formula; space group; functional; result
LiAg2CuCl4; Pmn2_1; r²SCAN with spin–orbit coupling; "spin-orbit-induced spin splitting in the valence band 0.00 meV; spin splitting of the conduction band 0.00 meV"
Fr2Pb3O6; C2/m; r²SCAN with spin–orbit coupling; "spin-orbit-induced spin splitting in the valence band 0.00 meV; valence-band spin-splitting strength αv 0.00 eV Å; spin splitting of the conduction band 0.00 meV; conduction-band spin-splitting coefficient α 0.00 eV Å"